AlSb (space group F-43m), +3% uniaxial strain along [001]; PBEsol+SOC; strain energy: 4.466 meV per atom; tension-positive uniaxial stress: 1.692 GPa
GaSrGeH (space group P3m1, #156), +3% biaxial strain in the (0001) plane, other dimensions held; vdW-DF-C09; strain energy: 16.27 meV per atom; average in-plane stress (σxx + σyy)/2 (tensile > 0): 4.226 GPa
B2 ZnCu, -1% biaxial strain in the (111) plane; MACE-MPA-0 (machine-learned potential); strain energy: 2.088 meV per atom; average in-plane stress (σxx + σyy)/2 (tensile > 0): -2.620 GPa
2H-ZnS, +1% uniaxial strain along [0001]; AM05; strain energy: 0.667 meV per atom; tension-positive uniaxial stress: 1.274 GPa
AlInO₃ (space group R3m, #160), -0.5% biaxial strain in the (0001) plane; rev-vdW-DF2; strain energy: 0.739 meV per atom; average in-plane stress (σxx + σyy)/2 (tensile > 0): -1.774 GPa
zincblende GaP, -0.8% biaxial strain in the (001) plane; GFN1-xTB (tight binding); strain energy: 0.971 meV per atom; average in-plane stress (σxx + σyy)/2 (tensile > 0): -0.875 GPa
ordered Si₀.₅Ge₀.₅ (space group Pmma, #51), -1.5% biaxial strain in the (001) plane, other dimensions held; PBEsol; strain energy: 5.980 meV per atom; average in-plane stress (σxx + σyy)/2 (tensile > 0): -3.073 GPa
Au2S (space group Pn-3m), -1% biaxial strain in the (001) plane; PW91; strain energy: 0.357 meV per atom; average in-plane stress (σxx + σyy)/2 (tensile > 0): -0.208 GPa
ScInGaN3 (space group P3m1), +2.25% biaxial strain in the (0001) plane, other dimensions held; PET-MAD-S 1.6+D3(BJ) (machine-learned potential); strain energy: 18.22 meV per atom; average in-plane stress (σxx + σyy)/2 (tensile > 0): 11.21 GPa
cubic InP (space group F4̄3m, #216), -1% biaxial strain in the (001) plane; PET-MAD-S 1.6 (machine-learned potential); strain energy: 1.323 meV per atom; average in-plane stress (σxx + σyy)/2 (tensile > 0): -0.824 GPa
MgZnO2 (space group P3m1), -2% biaxial strain in the (0001) plane; rigid-ion Morse (force field); strain energy: 5.012 meV per atom; average in-plane stress (σxx + σyy)/2 (tensile > 0): -3.559 GPa
Be (space group P63/mmc), -2.4% uniaxial strain along [0001]; PBEsol (remark: doubtful); strain energy: 5.666 meV per atom